[rev-vdW-DF2 with HSE06 band edges] romarchite (SnO), substitutional F impurity at the O site, each chemical potential set to the energy per atom of the pure element (remark: an unsure finite-size correction; not checked against measurements): ΔH_f (E_F = E_VBM + E_g/2) = -0.21 eV, lowest-formation-energy charge state at midgap = 1 e